Simulation summary

MgZn3Te2SSe in Amm2 by SevenNet-l3i5 (machine-learned potential) -> formation energy per atom -0.71 eV atom⁻¹
HfWVN₃ in Imm2 by r²SCAN -> formation energy per atom -1.03 eV atom⁻¹
Sn₃C₂Si₃ in P3m1 by r2SCAN+rVV10 -> formation energy per atom 0.23 eV atom⁻¹
ZrAuAl in P6₃/mmc by LDA (remark: doubtful: it includes the strain energy of another functional's geometry) -> formation energy per atom -0.67 eV atom⁻¹
V₃S₂ in I4/mmm by BEEF-vdW -> formation energy per atom -0.73 eV atom⁻¹
lithium hafnate in C2/m by SevenNet-l3i5 (machine-learned potential) -> formation energy per atom -2.80 eV atom⁻¹; vs expt.: Li2HfO3 (monoclinic, C2/c): formation enthalpy = -1774 kJ/mol (298 K)
silver perrhenate in I4̄ by mBEEF -> formation energy per atom -1.34 eV atom⁻¹; vs expt.: AgReO4 (I41/a): formation enthalpy = -176 kcal/mol, or -1.27 eV/atom (298 K)
PdAg2 in P-3m1 by LDA -> formation energy per atom -0.05 eV atom⁻¹